1. AlN(0001) slab with three F adatoms per four first-layer Al atoms, surface Al atom (bonded to F and 3 N; 1.7 Å below the adsorbate-free surface's top heavy atom; one of 2 alike) beside intact adsorbed MoO2Cl2, surface coverage 1.00 nm⁻²: PBEsol ΔSCF on r2SCAN+rVV10 geometries (remark: its lab check passed, but had no case like this; the slab has an unscreened polarization field; the slab's own field lowers the top's lines by roughly 0.55 eV against the substrate's; a bond of the surface opens) core-level Al 2p3/2 binding-energy shift (relative to the substrate's own line) -0.53 eV
2. amorphous Al2O3 with 7.2 F per nm², surface Al atom (bonded to 4 O and F; 6.3 Å below the adsorbate-free surface's top heavy atom) beside intact adsorbed MgCp2, coverage 0.90 per nm²: PBEsol ΔSCF on r2SCAN+rVV10 geometries (remark: its lab check passed, but had no case like this; one small patch, and a learned potential made the glass; the surface is metastable, as it has a lower form; partly dissociated, with a bond stretched by over 18%; a bond of the surface opens) core-level Al 2p3/2 binding-energy shift (relative to the substrate's own line) -0.46 eV